[OFR2] Au2SnBi2 (P21/m), (010)-oriented surface, slab thickness = 8.6 Å (remark: doubtful): density of states within about 0.2 eV of the Fermi energy = 0.371 states/eV per atom